First-principles data

Calculations on SrPb5Se6 (C2/m, monoclinic) with GGA-PBEsol yield a CBM effective mass of 0.17 m0.